First-principles data

formula & symmetry & functional & remark & result \\
\hline
monoclinic TiIrO$_4$ & Pc & r2SCAN & - & ρ 7.93 g/cm^3; decomposition energy (negative if stable) 67 meV per atom; cohesion energy 5.93 eV per atom \\
rhombohedral Mg$_4$NiTe$_4$ & R3m & HSE06 & - & computed E$_g$ (direct) 1.42 eV \\
monoclinic Hg$_2$(SH)SCl & P2$_1$/m & HSE06+D3 & - & computed E$_g$ (direct) 1.66 eV; computed E$_g$^SOC 1.66 eV; ρ 6.11 g/cm^3; decomposition energy (negative if stable) 61 meV per atom \\
orthorhombic Cu$_2$GeSe$_2$S(100) surface & Imm2 & r2SCAN & - & surface energy per unit area 0.37 J m-2 \\
Sc5ZnSb3 & P63/mcm & r²SCAN+rVV10 & - & K$_0$ 83 GPa \\
orthorhombic Ni$_3$Mn$_3$V$_4$O$_{16}$ & C222$_1$ & r²SCAN+U (on a learned potential's structures, which DFT didn't relax again where its forces were small, with any size correction from that potential's own relaxations) & - & lowest energy barrier for long-range migration of interstitial Cu 2.28 eV \\
orthorhombic Mg$_7$Pt$_{23}$Au$_4$(010) surface & Cmmm & r2SCAN & - & surface energy per unit area 0.92 J m-2 \\
Hf9C6As4 & P-3m1 & PBEsol & - & ρ 11.75 g/cm^3; decomposition energy (negative if stable) 65 meV per atom; N(E$_F$) 0.39 per eV per atom \\
V2CSe2 & P-3m1 & r2SCAN & the magnetic order is undecided & total magnetic moment per atom 0.00 μB per atom \\
orthorhombic VPO$_4$(001) surface & Cmcm & r2SCAN & - & surface energy per unit area 1.10 J m-2 \\
trigonal EuCu$_{18}$In$_9$Ga$_7$HfO$_{36}$ & P3m1 & r2SCAN & - & shear modulus G 41 GPa; Young modulus 111 GPa \\
rhombohedral Ag$_4$SbTe & R3m & r²SCAN+rVV10 & - & total magnetic moment per atom 0.00 μB per atom \\